r2SCAN run on tetragonal Mg₂YLa (P4/mmm, #123) finished: formation energy = -0.10 eV/atom
r²SCAN+rVV10 run on C2H3ClOS (Pnma) finished: formation energy = -0.39 eV/atom
r2SCAN run on orthorhombic IrNb (Pmma, #51) finished: formation energy = -0.58 eV/atom
r²SCAN+U run on monoclinic CoNa₂H₂F₈ (C2/m, #12) finished: formation energy = -2.19 eV/atom
r2SCAN run on orthorhombic Al₂Cu₃Lu (Cmmm, #65) finished: formation energy = -0.42 eV/atom
r2SCAN run on hexagonal RhVP (P-62m, #189) finished: formation energy = -0.88 eV/atom
r2SCAN run on tetragonal In₃Y₂Ba (P4/mmm, #123) finished: formation energy = -0.58 eV/atom
r2SCAN run on tetragonal Au₃AgCu₂ (P4/mmm, #123) finished: formation energy = -0.06 eV/atom